Computed values

Within TASK, a twofold-coordinated N with a dangling bond (bonded to two Si) near Si₃N₄/GaN interfaces on polar GaN faces (5.3 Å into the amorphous Si3N4 from interface 1, the Ga face, (0001), of GaN against Si3N4) (remark: one site in one model; the same calculation in HSE06 missed its lab check) is found to have an E(+1/0) − E_V, with E_V of GaN of 0.80 eV and an E(0/-1) − E_V, with E_V of GaN of 1.40 eV.